First-principles data

Calculations on the reaction MoO2(acac)2* + O* → MoO2(acac)* + CH3C(O)2CHC(CH3)O* on Mo(110) (acac: acetylacetonate) with harmonic transition-state theory on RPBE//rev-vdW-DF2 (remark: the saddle has no imaginary mode on a rigid slab) yield a log10 k_fwd (s⁻¹ per site, unit coverages) at 200 °C of -5.6, a log10 k_fwd (s⁻¹ per site, unit coverages) at 300 °C of -2.4, a log10 k_fwd (s⁻¹ per site, unit coverages) at 400 °C of -0.2 and a common logarithm of the rate constant of the back reaction in s⁻¹ per site, at 300 °C and unit coverages of 7.8.
Calculations on the reaction Ru(CH3)Cp(CO)2* + O* → Ru(CH3)(CO)2* + cyclo[CH(O)CHCHCHCH]* on Ru(0001) with harmonic transition-state theory on r²SCAN+rVV10//rev-vdW-DF2 (remark: the same calculation in rev-vdW-DF2 missed its lab check on barriers; only an estimate, as no saddle converged) yield a log10 k_fwd (s⁻¹ per site, unit coverages) at 200 °C of -6.9, a log10 k_fwd (s⁻¹ per site, unit coverages) at 300 °C of -3.3, a log10 k_fwd (s⁻¹ per site, unit coverages) at 400 °C of -0.7 and a common logarithm of the rate constant of the back reaction in s⁻¹ per site, at 300 °C and unit coverages of 0.6.